Computed values

Task: estimate the r2SCAN result for a neutral Hf vacancy in Hf2V3Fe (R-3m) (24-atom cell, from the pure elements).
Answer: defect formation energy 5.11 eV

Task: estimate the PBEsol result for neutral v_Ag in CsMgAgSe2 (C2/m) (vs. pure elements, 30 atoms/cell).
Answer: defect formation energy 1.20 eV

Task: estimate the HSE06 result for neutral H_i in NaSrTa2O6 (Cmmm) (vs. pure elements, 30 atoms/cell) (remark: doubtful: it includes the strain energy of another functional's geometry).
Answer: defect formation energy 2.24 eV

Task: estimate the PBEsol result for neutral Cd_Te in ordered CdSe0.5Te0.5 (P3m1) (vs. pure elements, 36 atoms/cell).
Answer: defect formation energy 2.75 eV

Task: estimate the PET-MAD-S 1.6 (machine-learned potential) result for neutral v_Ag in AuAg (P-3m1) (36-atom supercell, Au-rich conditions).
Answer: defect formation energy 0.78 eV

Q: What does PBEsol give for a neutral O interstitial in Ti6Sn2O (P-3m1) (27-atom cell, from the pure elements)?
A: The defect formation energy is -3.28 eV.

Q: What does r2SCAN give for neutral v_Se (site 5 of 5) in MgZn5SSe5 (Cm) (vs. pure elements, 36 atoms/cell)?
A: The defect formation energy is 4.01 eV.

Task: estimate the PET-MAD-S 1.6 (machine-learned potential) result for neutral v_La in ordered LaPd2Sb1.5As0.5 (P-4m2) (vs. pure elements, 30 atoms/cell).
Answer: defect formation energy 4.09 eV

Q: What does r²SCAN+SOC give for neutral Y_i in ordered YZn2Ga0.5Al1.5 (P-4m2) (vs. pure elements, 30 atoms/cell) (remark: doubtful: it includes the strain energy of another functional's geometry)?
A: The defect formation energy is 3.88 eV.

Task: estimate the MS1 result for neutral v_Al (10-fold site) in AgGa4Al3 (P-1) (vs. pure elements, 32 atoms/cell) (remark: doubtful: it includes the strain energy of another functional's geometry).
Answer: defect formation energy 0.26 eV

Task: estimate the PBEsol result for neutral Ti_Nb (6-fold site) in ZnTiNb2O8 (P2) (vs. pure elements, 24 atoms/cell).
Answer: defect formation energy 1.24 eV

Q: What does vdW-DF2 give for neutral v_Cd in TlCdF2Cl (P4mm) (vs. pure elements, 30 atoms/cell) (remark: doubtful: it includes the strain energy of another functional's geometry)?
A: The defect formation energy is 4.40 eV.

Task: estimate the PET-MAD-S 1.6 (machine-learned potential) result for neutral As_Ga in RaGaAs (P3m1) (vs. pure elements, 27 atoms/cell).
Answer: defect formation energy -0.03 eV

Task: estimate the HSE06 result for neutral Al_Ir in Hf2IrAl3 (P63/mmc) (vs. pure elements, 36 atoms/cell) (remark: doubtful: it includes the strain energy of another functional's geometry).
Answer: defect formation energy 1.90 eV

Q: What does PBEsol give for neutral v_Hg in AgHgF6 (P-1) (vs. pure elements, 32 atoms/cell)?
A: The defect formation energy is 4.88 eV.

Q: What does r2SCAN give for a neutral Co vacancy in BaCoF6 (R-3m) (32-atom cell, from the pure elements) (remark: doubtful: the run may have ended in a false, metastable or unconverged electronic or spin state)?
A: The defect formation energy is 11.44 eV.

Task: estimate the r²SCAN+SOC result for neutral Au_Pt (next to 1 Au and 11 Pt) in Pt8Au (I4/mmm) (27-atom supercell, Pt-rich conditions) (remark: doubtful: it includes the strain energy of another functional's geometry).
Answer: defect formation energy -0.08 eV

Q: What does MS-PBEl give for neutral Rh_In in RhPt5In2 (Pbam) (vs. pure elements, 32 atoms/cell) (remark: doubtful: it includes the strain energy of another functional's geometry)?
A: The defect formation energy is 1.72 eV.

Task: estimate the LDA result for a neutral Ni vacancy in YNiZnSi2 (I-4m2) (25-atom cell, from the pure elements) (remark: doubtful: it includes the strain energy of another functional's geometry).
Answer: defect formation energy 2.12 eV

Task: estimate the PBEsol result for neutral Ni_Au (10-fold site) in BaNi4Au8 (I4/mmm) (vs. pure elements, 26 atoms/cell) (remark: doubtful: it relaxed to a cell whose proportions differ from the given one's by over 8%).
Answer: defect formation energy 0.60 eV

Q: What does r2SCAN give for neutral Ru_Bi in Sc6RuBi2 (P-62m) (vs. pure elements, 27 atoms/cell)?
A: The defect formation energy is 1.33 eV.

Q: What does r2SCAN give for neutral Nb_Al (next to 3 Al, 12 Fe and 1 Nb) in NbFe8Al3 (P3m1) (vs. pure elements, 36 atoms/cell)?
A: The defect formation energy is -0.12 eV.

Q: What does LDA give for neutral v_Ti in HfWTi2O8 (C222) (vs. pure elements, 36 atoms/cell) (remark: doubtful: it includes the strain energy of another functional's geometry)?
A: The defect formation energy is 3.34 eV.

Q: What does SevenNet-l3i5 (machine-learned potential) give for a neutral P vacancy (site 4 of 4) in In2GaBP4 (Pm) (32-atom cell, from the pure elements)?
A: The defect formation energy is 0.72 eV.

Q: What does r2SCAN give for neutral Al_i in Mg14CuAl (P-6m2) (vs. pure elements, 48 atoms/cell) (remark: doubtful: a reported test of magnetic order or of stability may not show what is said of it)?
A: The defect formation energy is 0.41 eV.

Task: estimate the BLYP result for neutral Ir_i in Y3Sc3IrTe2 (P31m) (vs. pure elements, 27 atoms/cell) (remark: doubtful: it includes the strain energy of another functional's geometry).
Answer: defect formation energy -0.17 eV

Q: What does r²SCAN+SOC give for neutral v_Tc in Rb2TcCl6 (Fm-3m) (vs. pure elements, 36 atoms/cell)?
A: The defect formation energy is 6.03 eV.

Q: What does LDA give for neutral Sn_i in ScCuSnS3 (P21/m) (vs. pure elements, 36 atoms/cell) (remark: doubtful: it includes the strain energy of another functional's geometry)?
A: The defect formation energy is 1.19 eV.

Q: What does r2SCAN give for neutral v_Zn in Cr2ZnC (P63/mmc) (vs. pure elements, 32 atoms/cell) (remark: doubtful)?
A: The defect formation energy is 1.98 eV.

Q: What does PBEsol give for neutral v_Ga (next to 2 As and 2 P) in InGa2PAs2 (Cm) (vs. pure elements, 36 atoms/cell)?
A: The defect formation energy is 3.53 eV.

Q: What does r2SCAN give for a neutral Nb vacancy in Ba2TlNbO6 (R-3) (40-atom cell, from the pure elements)?
A: The defect formation energy is 17.72 eV.

Q: What does r2SCAN give for a neutral N vacancy (site 8 of 8) in ZnN6 (C2) (42-atom cell, Zn-rich)?
A: The defect formation energy is 0.60 eV.